Task: estimate the DFT (r2SCAN) result for tetragonal YMgPd₅Si₂ [P4/mmm].
Answer: real part of the dielectric constant at a wavelength of 633 nm -4.4 and imaginary part of the dielectric function at 633 nm 26

Task: estimate the r2SCAN+rVV10 result for monoclinic Rb₂KTlCl₆ [P2₁/c].
Answer: formation enthalpy -1.8 eV/atom

Task: estimate the hybrid DFT (HSE06) result for rhombohedral Mn₃GeCl₈ [R-3m].
Answer: calculated band gap 4.3 eV

Task: estimate the hybrid DFT (HSE06) result for triclinic C₂₄H₃₀Cl₂N₂O₆ [P-1].
Answer: calculated smallest direct band-gap energy Eg,dir 4.75 eV and calculated E_gap with SO coupling 4.71 eV

Q: What does r2SCAN+rVV10 give for monoclinic Na₂PaPo₃ [C2/m]?
A: The formation enthalpy is -0.9 eV/atom.

Task: estimate the DFT (r2SCAN) result for cubic ScZrCuZn [F-43m].
Answer: electron occupation of the 3d subshell per scandium atom 2.0, occupied Sc 3d band centre relative to EF -1.67 eV, electron occupation of the 4d subshell per zirconium atom 3.5, occupied Zr 4d band centre relative to EF -1.71 eV, electron occupation of the 3d subshell per copper atom 9.7 and occupied Cu 3d band centre relative to EF -3.17 eV

Task: estimate the r2SCAN+rVV10 result for monoclinic NaTlBeCl₄ [P2₁/m].
Answer: volume 24 Å3/atom

Task: estimate the DFT (r2SCAN) result for hexagonal Zr₂AsP [P6₃/mmc].
Answer: electronic density of states at the Fermi level N(EF) 0.27 per eV per atom